Computed values

Within LAK ΔSCF on r2SCAN geometries, a Ga atom (neighbours O at 1.82, 1.83, 1.83 and 1.84 Å; nearest metal Ga at 2.83 Å; 2.02 Å from the defect) at an O vacancy (charge +2; the missing O was bonded to 3 Ga; nearest metals Ga at 2.0 Å, Ga at 2.0 Å, Ga at 2.3 Å, Ga at 2.8 Å and Ga at 3.0 Å) in amorphous In-Ga oxide (In:Ga = 1:5) (remark: not checked against measurements; a learned potential made the glass; without the cell's charged background, about 0.2 eV higher per unit of positive charge) is found to have a core-electron binding energy shift ΔCEBE of Ga 2p from the Ga mean in the defect-free film of 0.34 eV.